| Crystal | Symmetry | Case | Method | Remark | Result | measured |
|---|---|---|---|---|---|---|
| rhombohedral Ag(0001) surface | R-3m | slab thickness = 21.3 Å | vdW-DF-cx | doubtful | work function 4.69 eV | Ag (fcc, Fm-3m): work function 4.3 eV |
| trigonal WMo<sub>2</sub>(0001) surface | P-3m1 | slab thickness = 5.4 Å | DFT-LDA | - | density of states within about 0.2 eV of the Fermi level 1.152 states/eV per atom | - |
| monoclinic ordered Mg<sub>0.5</sub>Zn<sub>0.5</sub>O(010) surface | Cm | slab thickness = 6.5 Å | rigid-ion Morse (force field) | - | surface energy 1.27 J/m² | - |
| tetragonal AgCuIn<sub>4</sub> | I422 | platinum incorporated on the silver sublattice, 1/4 substitution | DFT-LDA | doubtful: it includes the strain energy of another functional's geometry | substitution energy -1.32 eV | - |
| Ti2SiGe | Cmmm | (010) surface, 8.6 Å film | vdW-DF-C09 | doubtful: it includes the strain energy of another functional's geometry | surface energy 1.46 J/m² | - |
| Mg2SSe | R3m | (11-20) surface, 18.2 Å film | HSE06@PBE | - | theoretical smallest direct gap 3.898 eV | - |
| tetragonal ScSiGeNbO<sub>8</sub> | I-4m2 | - | DFT-LDA | - | bulk modulus 228 GPa | - |
| tetragonal LaRhSi<sub>3</sub> | I4mm | neutral silicon self-interstitial, 25-atom supercell, referenced to the pure elements | PET-OMAD-S (machine-learned potential) | - | defect formation energy 2.00 eV | - |
| tetragonal ordered Sn<sub>0.5</sub>Ge<sub>0.5</sub>O<sub>2</sub> | I4<sub>1</sub>/a | - | MS2 | - | theoretical band gap 1.66 eV | - |
| hexagonal Ta<sub>3</sub>CN<sub>2</sub> | P-6m2 | neutral nitrogen vacancy, supercell of 24 atoms | DFT (PBE) | - | density of states within about 0.4 eV of the Fermi level 0.361 states/eV per atom | - |
| rock-salt HfN | Fm-3m | (001) surface, 9.1 Å film | DFT (PBE) | - | surface energy 1.50 J/m² | - |
| rhombohedral ordered Ba<sub>0.5</sub>Sr<sub>0.5</sub>TiO<sub>3</sub> | R3m | - | PET-OMat-S (machine-learned potential) | doubtful: the cell and its end members may not have kept one structure | energy of mixing from BaTiO3 and SrTiO3 in the R3m structure 8.988 meV/atom | - |